compound	symmetry	case	theory	remark	result
SiH₃CH₃(ads) → SiH₂CH₃(ads) + H(ads) on Si-terminated CoSi₂(111), CH₃-precovered at 5.4 nm⁻²	-	1.12 nm² of surface per periodic cell	harmonic transition-state theory on RPBE//rev-vdW-DF2	the surface itself rearranges; DFT didn't follow the whole path; the reactant is unbound in this method, so this means little	log10 of the forward rate constant in s⁻¹ at 200 °C 3.9; log10 of the forward rate constant in s⁻¹ at 300 °C 5.3; log10 of the forward rate constant in s⁻¹ at 400 °C 6.2
the gas-phase dissociation Ru(C2H4)(CO)4⁻ (in loosely held pieces) → Ru(CO)4⁻ + C2H4	-	-	ωB97M-V//ωB97X-D3(BJ)	not checked against measurements	ΔE_diss(0 K) 0.10 eV
clean AlN(101̄0) surface	-	C atom (in C9H17HfN2; bonded to 3 H and N; 2.7 Å above the adsorbate-free surface's top heavy atom; one of 2 alike) of reacted HfCp(NMe2)3 (split into C9H17HfN2 (on Al and N) and C2H6N (on Al)), coverage = 0.59/nm2	r²SCAN+rVV10	other products may be lower	length of the shortest carbon–hydrogen bond 1.08 Å; largest bond length d(C–H) 1.10 Å; C–N bond length 1.48 Å
C₂H₅(ads) → CH₃(ads) + CH₂(ads) on Mo/Si-terminated t-MoSi₂(110)	-	-	RPBE//rev-vdW-DF2	not checked against measurements	energy change of the surface reaction, each species adsorbed on its own 0.20 eV
the gas-phase protolysis MoBr4 + CH3CH(CH3)OH → Mo(CH3CH(CH3)O)Br3 + HBr	-	-	ωB97X-D3(BJ)	-	entropy of activation at 298 K and 1 bar relative to the separated reactants on the triplet path -169.9 J/(mol K); ZPE term in the triplet-channel enthalpy barrier referenced to infinitely separated reactants -11.2 kJ/mol
Si-doped Σ9 (114)[11̄0] symmetric tilt grain boundary of fcc Cu	-	A = 1.08 nm² per solute	RPBE	only its sign in r2SCAN was checked against measurements	Δ(2γ_int) per solute atom in the Rice-Wang model, solute at its most stable site on either fracture surface (negative = embrittling) -0.10 eV
oxidation of the Si–Si bond in the silicon cluster model SiHF₂-SiH₃ by ClO⁻ in aqueous solution	-	3 additional explicit water molecules, 1 M etchant, stepwise oxidation	PBE0-D3(BJ)/SMD//B3LYP-D4	this method missed its lab check; no saddle was found, so a constrained structure stands in for it	free energy of the second transition state with respect to the isolated reactants, Si–O bond making and Si–O bond breaking, 25 °C 38.6 kJ/mol
NbAl₃ (niobium trialuminide)	I4/mmm	vacancy-mediated migration of indium, Al-site substitutional–vacancy pair, vacancy also on the Al site	RPBE on r²SCAN geometries	not checked against measurements; activation energies built on it missed their lab check	Em in the (001) plane 0.88 eV; upper bound on the migration barrier for three-dimensional diffusion 1.37 eV; peak energy of the highest impurity–vacancy exchange step, measured from the most strongly bound impurity–vacancy pair 0.74 eV
polar o-ZrO₂ with 6.25% of the cations replaced by Er and 1.56% of the O sites left vacant as compensation	-	(111) film biaxially strained by +2%, one Zr₃₀Er₂O₆₃ SQS, P reversal in 32 f.u., lowest path found, path unconstrained	HSE06 on r²SCAN+rVV10 geometries	not checked against measurements	energy barrier for polarization reversal 8.2 meV per formula unit
an O vacancy with added F near the interface of orthorhombic HfO2(100) on amorphous SiO2	-	0.7 Å into the orthorhombic HfO2 from interface 1	HSE06	one site in one model; shallow levels aren't counted	most stable charge state for EF at the valence band maximum of orthorhombic HfO₂ 1 e; favored charge state at EF = EC of orthorhombic HfO₂ -1 e
amorphous Ga-Zn oxide (Ga:Zn = 2:1)	-	Ga atom (bonded to 4 O; 2.86 Å from the defect) at interstitial H (charge -1; as a hydroxyl; nearest metals Ga at 2.4 Å, Zn at 2.5 Å, Ga at 2.7 Å, Zn at 2.8 Å and Ga at 2.9 Å)	r²SCAN	not checked against measurements; a learned potential made the glass; metals trap two of the electrons; includes a lasting rearrangement of the glass; without the cell's charged background, about 0.2 eV higher per unit of positive charge; with the core hole its sign may differ	Ga 1s binding energy shift without final-state effects, relative to the Ga average in the defect-free film 0.23 eV; initial-state contribution to the Ga 1s binding energy shift, referenced to the same atom with no defect present 0.14 eV
beta-Ga2O3	C2/m	Fe on Ga's site next to Zr on Ga's site, charge +1, spin 5/2, on the Ga site with 6 O at a mean 2.00 Å and the Ga site with 6 O at a mean 2.00 Å, about C1 symmetry, nucleus: Fe with 6 O at 1.92 to 2.18 Å, part of the defect and with the most spin	DD-PBE0 on HSE06 geometries	transition-metal guests' couplings missed their lab check; the orbital term is left out, and may be large	isotropic hyperfine constant a of iron-57 -21.3 MHz; anisotropic ⁵⁷Fe hyperfine coupling constant b (A∥ = a + 2b) 0.07 MHz
originally bare (010) face of alpha-MoO₃ after uptake of 3.1 HCl molecules per square nanometer	-	simulation cell with a 1.29 nm² cross-section parallel to the surface	r²SCAN+rVV10	a rebuilt layer, which a real surface needn't reach; from a provisional projection; the slab may be too thin	average ICOHP of the Cl-Mo bonds for added Cl coordinated to 1 Mo -4.04 eV; average covalent bond order ICOBI between Cl and Mo for newly added Cl bonded to 1 Mo 0.76
Mn monomer at an A step (square microfacet) on Ru(0001)	-	-	transition-state theory on PBEsol	the same calculation in r2SCAN+rVV10 missed its lab check on barriers	Γ_edge per path for hops along the step foot at 25 °C 780 s⁻¹; Γ_edge per path for hops along the step foot at 100 °C 71000 s⁻¹; Γ_edge per path for hops along the step foot at 250 °C 1.2e+07 s⁻¹; Γ_edge per path for hops along the step foot at 400 °C 2.1e+08 s⁻¹
InGaZnO₄ (indium gallium zinc oxide)	P2/m	W_In–Zn_Ga, ordered cation arrangement, at the In site with 6 O nearest neighbours, mean distance 2.19 Å, net magnetization 1 μB in charge state +1 and 2 μB in charge state 0, metastable structure in charge state +1	HISS	such values missed their lab check	E_rel (q = +1, from the q = 0 geometry) 1.05 eV; mean number of phonons emitted (Huang–Rhys factor) on relaxing in charge state +1 from the charge 0 geometry 22; 1D effective phonon energy ħΩ, charge +1, +1/0 CCD 42 meV; E_rel (q = 0, from the q = +1 geometry) 1.08 eV; mean number of phonons emitted (Huang–Rhys factor) on relaxing in charge state 0 from the charge +1 geometry 24; 1D effective phonon energy ħΩ, charge 0, +1/0 CCD 41 meV
(110)-oriented W surface carrying 50% of a monolayer of O in threefold hollows with 2×1 ordering	-	reaction NH3 → NH2* + H* (dissociative adsorption), cell cross-section 1.13 nm² parallel to the surface	r²SCAN+rVV10	this method missed its lab check on barriers	activation barrier from the adsorbed state 1.09 eV; ΔE‡ measured from the infinitely separated reactants -0.10 eV; backward reaction barrier 1.61 eV
amorphous ternary oxide containing indium and zinc in a mole ratio of 1 to 2	-	Zn atom (bonded to 4 O and 1 H; to 4 O without the defect; 2.13 Å from the defect) at an O vacancy holding one H (charge +1; as H on metal; the missing O was bonded to 2 In and 2 Zn; nearest metals Zn at 2.0 Å, In at 2.1 Å, Zn at 2.1 Å, In at 2.5 Å and Zn at 2.9 Å)	HSE06 on r²SCAN geometries	such values missed their lab check; a learned potential made the glass	⁶⁷Zn quadrupolar coupling constant C_Q 31.4 MHz
amorphous oxide with a metal composition of In:Ga:Zn = 5:1:3	-	In atom (bonded to 5 O; 3.61 Å from the defect) at an O vacancy with one H 2.5 Å away (charge -1; as H on metal; the missing O was bonded to 3 In and 1 Zn; the metals nearest to the vacant site are In at 1.6 Å, In at 1.8 Å, Zn at 2.7 Å, In at 2.7 Å and In at 3.3 Å)	HSE06 on r²SCAN geometries	such values missed their lab check, which had only other elements; a learned potential made the glass; metals trap two of the electrons, and in HSE06 such forms are almost never as stable as charge +1	¹¹⁵In quadrupolar coupling constant C_Q 428 MHz
amorphous In-Ga-Zn oxide (In:Ga:Zn = 1:2:1)	-	O atom (bonded to 1 In and 2 Ga; 2.78 Å from the defect) at an O vacancy (charge +2; the missing O was bonded to 2 Ga and 1 Zn; nearest metals Zn at 2.1 Å, Ga at 2.3 Å, Ga at 2.9 Å, Ga at 3.0 Å and Zn at 3.7 Å)	HSE06 on r²SCAN geometries	such values missed their lab check; a learned potential made the glass	nuclear quadrupole coupling constant C_Q of ¹⁷O 4.11 MHz
C₂H₄* dissociating to CH₂CH* + H* on Al/Cu-terminated η2-CuAl(001) (b < c < a)	-	-	optB88-vdW//rev-vdW-DF2	not checked against measurements	energy change of the surface reaction, each species adsorbed on its own 0.73 eV
In₂O₃ with an amorphous structure	-	O atom (bonded to 4 In; 3.47 Å from the defect) at two interstitial H from a split H2 (charge 0; as one H on metal and a hydroxyl; the metals nearest to either H are In at 1.7 Å, In at 2.7 Å, In at 2.8 Å, In at 2.9 Å and In at 3.2 Å)	HSE06 on r²SCAN geometries	such values missed their lab check; a learned potential made the glass; includes a lasting rearrangement of the glass	nuclear quadrupole coupling constant C_Q of ¹⁷O -2.02 MHz
rutile magnesium difluoride	-	Be_Mg center	HSE06	-	emission FWHM at 300 K for electron capture in charge state +1 0.84 eV
V_O near the a-Al₂O₃/1L-WSe₂ interface	-	site with bonds to 3 Al in the amorphous Al₂O₃ layer, 3.8 Å from interface 2, EF at the top of the monolayer WSe₂ valence band, with respect to O₂ molecules	HISS	one site in one model; not converged with the cell's size; a lower structure may be missing; not checked against measurements	formation energy, charge state +2 2.39 eV
reaction Sc(N(CH3)2)2* + H* → Sc(N(CH3)2)* + HN(CH3)2* on Sc/Si-terminated ScSi(010) (axes c < a < b)	-	-	RPBE//rev-vdW-DF2	the saddle is only one stage's, and another may be higher; a lower minimum lies just before the saddle; DFT didn't follow the whole path	transition-state energy relative to the separately adsorbed reactants 1.29 eV
gaseous HCO	-	name: formyl radical	binary-encounter-Bethe (BEB) theory on G0W0 levels//ωB97X-D3(BJ)	this method missed its lab check	peak electron-impact total ionization cross section (TICS) 3.59 Å²
reaction Ni(tmeda)* → Ni* + tmeda* on Al-terminated NiAl(100)	-	tmeda: tetramethylethylenediamine	rev-vdW-DF2	-	Ni–N distance in the transition state, breaking bond 2.91 Å; absolute value of the transition-state imaginary frequency, frozen slab 54 cm^-1; q_Bader(ads) at the TS -1.93 e; ZPVE correction to the forward barrier height -0.06 eV
Al₇BN₈	Cm	Re_B center, alloy with an ordered atomic arrangement	r²SCAN	-	rhenium Bader net charge at a total defect charge of +4 2.42 e; rhenium Bader net charge at a total defect charge of +3 2.21 e; rhenium Bader net charge at a total defect charge of +2 2.00 e; rhenium Bader net charge at a total defect charge of +1 1.67 e; rhenium Bader net charge at a total defect charge of 0 1.27 e; rhenium Bader net charge at a total defect charge of -2 0.37 e
c-SrTiO₃:Nb (Pm-3m) with Nb_Ti on 12.5% of Ti sites, 2.1×10²¹ cm⁻³	-	periodic neutral impurities, r2SCAN lattice of the undoped host, spin-orbit coupling neglected	TASK on r²SCAN geometries	the same calculation in HSE06 missed its lab check; forms that distort the whole host were lower	theoretical shift in band-gap energy when the undoped host is given as many electrons, balanced by a uniform positive background charge 0.203 eV; optical effective mass m*_opt of the dopant-free host with as many extra electrons and a uniform neutralizing background 0.807 m0; bare free-carrier plasmon energy of the impurity-free host with the same number of added electrons in jellium 1.89 eV
gaseous IrCp(C2Me2)(CO)	-	name: (2-butyne)(carbonyl)(cyclopentadienyl)iridium	G0W0@ωB97X-D3(BJ)//ωB97X-D3(BJ)	not checked against measurements	ionisation energy of occupied level 1, counted from the highest, degenerate levels grouped 7.4 eV; ionisation energy of occupied level 2, counted from the highest, degenerate levels grouped 7.6 eV; ionisation energy of occupied level 3, counted from the highest, degenerate levels grouped 8.1 eV; ionisation energy of occupied level 4, counted from the highest, degenerate levels grouped 9.1 eV; ionisation energy of occupied level 5, counted from the highest, degenerate levels grouped 9.4 eV; ionisation energy of occupied level 6, counted from the highest, degenerate levels grouped 10.5 eV
4H-carborundum	-	Cl_C–N_C, lowest-energy configuration for each charge state	DD-r²SCAN	not checked against measurements	lowest diagonal component of the elastic dipole tensor in its principal axes, for charge state +1 and a Fermi level at the valence band edge (positive if it swells the crystal) 6.4 eV; elastic dipole P_mid (intermediate eigenvalue, positive for outward expansion of the crystal), charge +1, EF = VBM 14.5 eV; largest eigenvalue of the defect force-dipole tensor at charge +1, with the Fermi level at the valence band edge (positive when the defect expands the lattice) 33.7 eV
m-hafnium dioxide	-	S_O–V_O, O sites with 3 Hf ligands, mean bond length 2.08 Å, and 3 Hf ligands, mean bond length 2.08 Å, net spin moment 1 μB when the charge is +3 and 0 μB when it is +2, metastable geometry at charge +2	DD-r²SCAN	it has rearranged away from the named sites; one charge is never the lowest (negative U)	(3+/2+) charge transition level above the VBM 1.54 eV; (3+/2+) charge transition level below the CBM 5.04 eV
aqueous conversion of [RuO2(C6H6O7)(H2O)] (trigonal bipyramidal, triplet, ligand bound by 1 alcohol O and 1 carboxyl O, protonated at carboxyl O ×2) to [RuO2(C6H6O7)(H2O)2] (octahedral, triplet, ligand bound by 1 alcohol O and 1 carboxyl O, protonated at carboxyl O ×2)	-	balanced by liquid water; ligand, in any protonation state: citrate	r²SCAN-D4/SMD//B3LYP-D4 with no outer waters	not checked against measurements	standard Gibbs free energy change at 25 °C 14.2 kJ/mol